Experiment gives TiB (Pnma) a formation enthalpy of -160 kJ/mol (298 K).
Task: estimate the r2SCAN+D4 result for TiB in Pnma.
Answer: formation enthalpy -0.93 eV atom⁻¹

As measured, LaB6 (Pm-3m) has a formation enthalpy of -400 kJ/mol (cubic hexaboride).
Q: What does r2SCAN+D4 give for LaB6 in Pm-3m?
A: The formation enthalpy is -0.64 eV atom⁻¹.